First-principles data

According to r2SCAN+rVV10, zb-GaN:Zn,Ti with Zn on 8.33% and Ti on 8.33% of cation sites (no applied stress, one SQS realization with cell contents Ga$_{40}$Zn$_{4}$Ti$_{4}$N$_{48}$) (remark: not checked against measurements) has an energy relative to the wurtzite phase of -0.2 meV per formula unit.
According to GGA-PBEsol, AlN:Ca,Ge (12.5 and 12.5 cat%, respectively), layered hexagonal structure with the layers fixed flat (no applied stress, one SQS realization with cell contents Al$_{36}$Ca$_{6}$Ge$_{6}$N$_{48}$) (remark: not checked against measurements) has an energy relative to the wurtzite phase of 226.6 meV per formula unit.